{"compound": "KI (potassium iodide)", "system": "two-dimensional structure, at the lattice parameters of TlI", "method": "HSE06@PBE", "calculated min. direct gap [eV]": 4.950}
{"compound": "cerium hafnium oxide Ce3HfO8", "space_group": "P4/mmm", "method": "LAK", "calculated bandgap energy [eV]": 2.16}
{"compound": "SnSi3Ge4", "space_group": "Cm", "system": "biaxial ε_∥ = +0.8%, (001) plane", "method": "DFT (PBE)", "first-shell Si bond distance (max.) [Å]": 2.511, "lattice strain Δd/d_0 of the (001) planes [%]": -0.337}
{"compound": "tantalum iridium silicide TaIrSi2", "space_group": "Pmn21", "system": "biaxial ε_∥ = +1.5%, (001) plane", "method": "DFT (PBE)", "lattice parameter along the a axis [Å]": 4.188, "unit-cell edge length b [Å]": 5.686, "unit-cell edge length c [Å]": 4.961, "crystallographic density D_x [g/cc]": 12.07, "avg. NN distance r_NN [Å]": 2.521, "minimum first-shell distance around Si [Å]": 2.477}
{"compound": "K5Cl3Br2", "space_group": "R-3m", "system": "+3.6% [0001]/[11-20] shear strain", "method": "WC", "average electron effective mass [m_e]": 0.42}
{"compound": "NaLuS2 (sodium lutetium sulfide)", "space_group": "R-3m", "method": "DFT-LDA", "average electron effective mass [m_e]": 0.46}
{"compound": "lanthanum ruthenium nickel oxide La2RuNiO6", "space_group": "P4/mmm", "method": "DFT (PBEsol)", "remark": "doubtful", "net magnetization [μB per atom]": 0.06}
{"compound": "GeAlAsSe", "space_group": "P4/mmm", "method": "DFT (PBE)", "E_form [eV/atom]": -0.21}